{"formula": "D019 Co3Pt", "case": "v_Co⁰ defect, supercell size: 24 atoms", "xc": "PBEsol+DMFT", "largest persistent d-electron local moment in the paramagnet [μ_B]": 1.171, "maximum instantaneous local moment of a d shell [μ_B]": 1.761}
{"formula": "Fe3Ge", "sg": "Pm-3m, No. 221", "case": "Ag_Ge defect, 12.5% Ag-doped", "xc": "PBEsol+DMFT", "largest persistent d-electron local moment in the paramagnet [μ_B]": 1.585, "maximum instantaneous local moment of a d shell [μ_B]": 2.228}
{"formula": "V2CdCl6", "sg": "C2/m", "case": "sheet, 1 layer", "xc": "PBEsol+DMFT", "remark": "not the ground state", "largest persistent d-electron local moment in the paramagnet [μ_B]": 2.972, "maximum instantaneous local moment of a d shell [μ_B]": 3.047}
{"formula": "MoAlN2", "sg": "P3m1, No. 156", "case": "C_N defect (next to 3 Al and 1 Mo), 25% C-doped", "xc": "PBEsol+DMFT", "largest persistent d-electron local moment in the paramagnet [μ_B]": 0.265, "maximum instantaneous local moment of a d shell [μ_B]": 1.822}
{"formula": "Nb2WCN2", "sg": "P-6m2, No. 187", "case": "F_N defect, 1 in every 8 substituted", "xc": "PBEsol+DMFT", "largest persistent d-electron local moment in the paramagnet [μ_B]": 0.095, "maximum instantaneous local moment of a d shell [μ_B]": 1.627}
{"formula": "inverse Heusler Fe2CoSi", "case": "Ni_Co defect, 1 in every 8 substituted", "xc": "PBEsol+DMFT", "largest persistent d-electron local moment in the paramagnet [μ_B]": 2.417, "maximum instantaneous local moment of a d shell [μ_B]": 2.659}
{"formula": "Hf3Zr3CoSb2", "sg": "P-62m, No. 189", "case": "v_Sb⁰ defect, supercell size: 27 atoms", "xc": "PBEsol+DMFT", "largest persistent d-electron local moment in the paramagnet [μ_B]": 0.121, "maximum instantaneous local moment of a d shell [μ_B]": 1.446}
{"formula": "V2Pt(001) slab", "sg": "Fmmm, No. 69", "case": "5.9 Å thick layer", "xc": "PBEsol+DMFT", "largest persistent d-electron local moment in the paramagnet [μ_B]": 1.132, "maximum instantaneous local moment of a d shell [μ_B]": 2.306, "mass enhancement m*/m": 2.096}
{"formula": "Mg2CrMn3S8", "sg": "R-3m", "case": "neutral Cr-on-Mg antisite, 28-atom cell", "xc": "PBEsol+DMFT", "largest persistent d-electron local moment in the paramagnet [μ_B]": 3.947, "maximum instantaneous local moment of a d shell [μ_B]": 4.097}
{"formula": "Nb2Fe(100) slab", "sg": "I4/mcm, No. 140", "case": "9.0 Å thick layer", "xc": "PBEsol+DMFT", "largest persistent d-electron local moment in the paramagnet [μ_B]": 0.630, "maximum instantaneous local moment of a d shell [μ_B]": 1.932, "mass enhancement m*/m": 1.451}
{"formula": "pentavanadium octasulfide (V5S8)", "sg": "C2/m, No. 12", "xc": "PBEsol+DMFT", "largest persistent d-electron local moment in the paramagnet [μ_B]": 2.100, "maximum instantaneous local moment of a d shell [μ_B]": 2.486}
{"formula": "ErPd2In", "sg": "Fm-3m, No. 225", "xc": "PBEsol+DMFT", "largest persistent d-electron local moment in the paramagnet [μ_B]": 0.000, "maximum instantaneous local moment of a d shell [μ_B]": 0.729}